Simulation summary

Ti0.9Ta0.1O1.76N0.2–GaN interface; DFT (r2SCAN) (remark: a learned potential made the glass); density of the insulating layer 4.019 g/cm3; high-frequency dielectric constant of the insulator 5.151
Al0.9Si0.1O0.34N0.8–4H-SiC interface; DFT (r2SCAN) (remark: a learned potential made the glass); density of the insulating layer 3.029 g/cm3; high-frequency dielectric constant of the insulator 3.845
Ti0.9Sc0.1O1.95–1L-WSe2 interface; DFT (r2SCAN) (remark: a learned potential made the glass; this method failed its lab check); density of the insulating layer 3.324 g/cm3; high-frequency dielectric constant of the insulator 4.482
Sr0.7Ga0.3O1.15–Ge interface; DFT (r2SCAN) (remark: a learned potential made the glass; this method failed its lab check); density of the insulating layer 4.501 g/cm3; high-frequency dielectric constant of the insulator 3.197
AlO0.33N0.78–1L-MoS2 interface; DFT (r2SCAN) (remark: a learned potential made the glass; this method failed its lab check); density of the insulating layer 3.034 g/cm3; high-frequency dielectric constant of the insulator 3.930
amorphous TiO2 on Si3Ge; DFT (r2SCAN) (remark: a learned potential made the glass; this method failed its lab check); density of the insulating layer 3.211 g/cm3; high-frequency dielectric constant of the insulator 4.547
CaO–4H-SiC interface; DFT (r2SCAN) (remark: a learned potential made the glass); density of the insulating layer 2.974 g/cm3; high-frequency dielectric constant of the insulator 3.377
Sc0.9Si0.1O1.55–Ge interface; DFT (r2SCAN) (remark: a learned potential made the glass; this method failed its lab check); density of the insulating layer 3.573 g/cm3; high-frequency dielectric constant of the insulator 3.965
Sr0.8Al0.2O1.1–Si3Ge interface; DFT (r2SCAN) (remark: a learned potential made the glass; this method failed its lab check); density of the insulating layer 4.175 g/cm3; high-frequency dielectric constant of the insulator 3.142
Ti0.8B0.2O1.63N0.18–1L-WS2 interface; DFT (r2SCAN) (remark: a learned potential made the glass; this method failed its lab check); density of the insulating layer 2.950 g/cm3; high-frequency dielectric constant of the insulator 4.267
amorphous Ti0.8Sc0.2O1.63N0.18 on Si3Ge; DFT (r2SCAN) (remark: a learned potential made the glass; this method failed its lab check); density of the insulating layer 3.468 g/cm3; high-frequency dielectric constant of the insulator 4.979
TixSi1−xO2 (x = 0.7)–1L-WS2 interface; DFT (r2SCAN) (remark: a learned potential made the glass; this method failed its lab check); density of the insulating layer 2.544 g/cm3; high-frequency dielectric constant of the insulator 3.260
TiO1.22N0.52–Ge interface; DFT (r2SCAN) (remark: a learned potential made the glass; this method failed its lab check); density of the insulating layer 3.604 g/cm3; high-frequency dielectric constant of the insulator 6.176
Ti0.9Dy0.1O1.95–Ga2AsP interface; DFT (r2SCAN) (remark: a learned potential made the glass; this method failed its lab check); density of the insulating layer 3.939 g/cm3; high-frequency dielectric constant of the insulator 4.611
Sc0.7Mg0.3O1.35–SiGe3 interface; DFT (r2SCAN) (remark: a learned potential made the glass; this method failed its lab check); density of the insulating layer 3.499 g/cm3; high-frequency dielectric constant of the insulator 3.841
TixSi1−xO2 (x = 0.7)–GaN interface; DFT (r2SCAN) (remark: a learned potential made the glass); density of the insulating layer 2.544 g/cm3; high-frequency dielectric constant of the insulator 3.260
TixHf1−xO2 (x = 0.7)–Si interface; DFT (r2SCAN) (remark: a learned potential made the glass; this method failed its lab check); density of the insulating layer 4.977 g/cm3; high-frequency dielectric constant of the insulator 4.516
Ti0.7Ga0.3O1.85–Si interface; DFT (r2SCAN) (remark: a learned potential made the glass; this method failed its lab check); density of the insulating layer 3.751 g/cm3; high-frequency dielectric constant of the insulator 4.312
Al0.7Si0.3O1.2N0.3–1L-WSe2 interface; DFT (r2SCAN) (remark: a learned potential made the glass; this method failed its lab check); density of the insulating layer 2.695 g/cm3; high-frequency dielectric constant of the insulator 2.731
Sc0.9P0.1O1.6–GaN interface; DFT (r2SCAN) (remark: a learned potential made the glass); density of the insulating layer 3.462 g/cm3; high-frequency dielectric constant of the insulator 3.839
AlO1.09N0.27–InGaAs2 interface; DFT (r2SCAN) (remark: a learned potential made the glass; this method failed its lab check); density of the insulating layer 2.942 g/cm3; high-frequency dielectric constant of the insulator 2.980
Al2Sr2O5–4H-SiC interface; DFT (r2SCAN) (remark: a learned potential made the glass); density of the insulating layer 3.651 g/cm3; high-frequency dielectric constant of the insulator 2.819
Al0.7Y0.3O1.5–1L-MoTe2 interface; DFT (r2SCAN) (remark: a learned potential made the glass; this method failed its lab check); density of the insulating layer 3.710 g/cm3; high-frequency dielectric constant of the insulator 3.046
TiO1.71N0.19–4H-SiC interface; DFT (r2SCAN) (remark: a learned potential made the glass); density of the insulating layer 3.338 g/cm3; high-frequency dielectric constant of the insulator 4.990